Simulation summary

We ran PET-MAD-S 1.6 (machine-learned potential) on YCu2Sn [Fm-3m] and found that its shear modulus (Hill average) is 31.17 GPa, its Young's modulus (Hill average) is 82.89 GPa, its elastic constant C11 is 125.0 GPa, its elastic constant C12 is 54.24 GPa, its elastic constant C13 is 63.55 GPa and its elastic constant C33 is 116.4 GPa.
We ran PET-OMAD-S (machine-learned potential) on SnPtTe4 [Imma] and found that its shear modulus (Hill average) is 12.36 GPa, its Young's modulus (Hill average) is 31.76 GPa, its Poisson's ratio (Hill average) is 0.285, its longitudinal speed of sound in a polycrystal is 2.294 km/s, its transverse speed of sound in a polycrystal is 1.258 km/s and its elastic Debye temperature is 135.6 K.
We ran MACE-MPA-0 (machine-learned potential) on ordered Ga0.75Al0.25Sb0.25As0.75 [Pmm2] and found that its shear modulus (Hill average) is 28.83 GPa, its Young's modulus (Hill average) is 74.35 GPa, its Poisson's ratio (Hill average) is 0.289, its Vickers hardness (empirical estimate) is 4.354 GPa, its longitudinal speed of sound in a polycrystal is 4.491 km/s and its transverse speed of sound in a polycrystal is 2.445 km/s.
When BaRh2Zn [R-3m] is calculated with PET-OMAD-S (machine-learned potential), the shear modulus (Hill average) is 29.58 GPa, the Young's modulus (Hill average) is 78.02 GPa, the elastic constant C11 is 181.6 GPa, the elastic constant C12 is 76.62 GPa, the elastic constant C13 is 15.25 GPa and the elastic constant C33 is 110.7 GPa.
We ran DFT-PBEsol on AgCuTlInS4 [I-4] and found that its shear modulus (Hill average) is 19.53 GPa, its Young's modulus (Hill average) is 53.31 GPa, its elastic constant C11 is 81.57 GPa, its elastic constant C12 is 59.17 GPa, its elastic constant C13 is 57.90 GPa and its elastic constant C33 is 78.35 GPa.
When ordered Si0.875Ge0.125 [I-42m] is calculated with DFT-r2SCAN, the shear modulus (Hill average) is 67.96 GPa, the Young's modulus (Hill average) is 164.4 GPa, the elastic constant C11 is 164.0 GPa, the elastic constant C12 is 59.75 GPa and the elastic constant C13 is 59.66 GPa.
We ran SevenNet-0 (machine-learned potential) on strontium monoaluminate [Pnma] and found that its shear modulus (Hill average) is 88.38 GPa, its Young's modulus (Hill average) is 223.6 GPa, its Poisson's ratio (Hill average) is 0.265, its longitudinal speed of sound in a polycrystal is 7.708 km/s, its transverse speed of sound in a polycrystal is 4.357 km/s and its elastic Debye temperature is 659.4 K.
When LaIrCoO6 [P312] is calculated with MACE-MPA-0 (machine-learned potential), the shear modulus (Hill average) is 37.45 GPa, the Young's modulus (Hill average) is 101.5 GPa, the elastic constant C11 is 172.1 GPa, the elastic constant C12 is 93.51 GPa, the elastic constant C13 is 90.17 GPa and the elastic constant C33 is 164.1 GPa.
When RuSn [Pm-3m] is calculated with PET-OMAD-S (machine-learned potential), the shear modulus (Hill average) is 72.74 GPa, the Young's modulus (Hill average) is 191.6 GPa, the elastic constant C11 is 288.1 GPa, the elastic constant C12 is 117.6 GPa, the elastic constant C44 is 65.44 GPa and the Poisson's ratio (Hill average) is 0.317.
When Rh4Pt [I4/m] is calculated with MACE-MPA-0 (machine-learned potential), the shear modulus (Hill average) is 132.8 GPa, the Young's modulus (Hill average) is 343.8 GPa, the elastic constant C11 is 429.7 GPa, the elastic constant C12 is 189.1 GPa, the elastic constant C13 is 215.8 GPa and the elastic constant C33 is 407.8 GPa.
We ran MACE-MPA-0 (machine-learned potential) on Sc2PbSb [R-3m] and found that its shear modulus (Hill average) is 22.36 GPa, its Young's modulus (Hill average) is 59.38 GPa, its elastic constant C11 is 84.15 GPa, its elastic constant C12 is 40.63 GPa, its elastic constant C13 is 47.95 GPa and its elastic constant C33 is 76.97 GPa.
We ran MACE-MPA-0 (machine-learned potential) on Li2LaAlO4 [I-42m] and found that its shear modulus (Hill average) is 51.03 GPa, its Young's modulus (Hill average) is 132.9 GPa, its elastic constant C11 is 228.1 GPa, its elastic constant C12 is 69.93 GPa, its elastic constant C13 is 80.86 GPa and its elastic constant C33 is 124.8 GPa.
We ran PET-OMat-S (machine-learned potential) on Sr2Ca2As2S [I4/mmm] and found that its shear modulus (Hill average) is 13.11 GPa, its Young's modulus (Hill average) is 35.47 GPa, its elastic constant C11 is 99.48 GPa, its elastic constant C12 is 4.29 GPa, its elastic constant C13 is 13.25 GPa and its elastic constant C33 is 101.5 GPa.
We ran DFT-PBEsol on PbZrP2O8 [P-3m1] and found that its shear modulus (Hill average) is 34.32 GPa, its Young's modulus (Hill average) is 89.95 GPa, its elastic constant C11 is 157.3 GPa, its elastic constant C12 is 95.95 GPa and its elastic constant C13 is 39.33 GPa.
We ran MACE-MPA-0 (machine-learned potential) on Mg2LiAlSe4 [Cm] and found that its shear modulus (Hill average) is 16.63 GPa, its Young's modulus (Hill average) is 43.70 GPa, its Poisson's ratio (Hill average) is 0.314, its longitudinal speed of sound in a polycrystal is 4.351 km/s, its transverse speed of sound in a polycrystal is 2.265 km/s and its elastic Debye temperature is 256.3 K.
We ran PET-OMat-S (machine-learned potential) on CrCu4In [F-43m] and found that its shear modulus (Hill average) is 47.87 GPa, its Young's modulus (Hill average) is 124.6 GPa, its elastic constant C11 is 156.2 GPa, its elastic constant C12 is 78.78 GPa, its elastic constant C44 is 55.16 GPa and its Poisson's ratio (Hill average) is 0.301.